Simulation summary

| crystal | case | method | remark | log10 of the first-order rate constant for reaction of the adsorbed species, in s⁻¹, at 250 °C |
|---|---|---|---|---|
| bare Mo(110) slab | reaction [C4H9S]* + Mo(MeCp)(CO)2(NO) → [C4H9S]Mo(MeCp)(CO)(NO)* + CO (Mo(MeCp)(CO)2(NO) = dicarbonyl(methylcyclopentadienyl)(nitrosyl)molybdenum) at a full inhibitor layer of butanethiol (bound by BuSH → C4H9S* + ½ H2; 5.9 per nm²), less one molecule per cell,, 1.54 nm² cell, gas at 10 Pa | transition-state theory on optB88-vdW//r2SCAN+rVV10 | not checked against measurements; from a constrained structure, not a true saddle; the top may be a constrained point on the way into the layer; with estimated vibrations | -8.6 |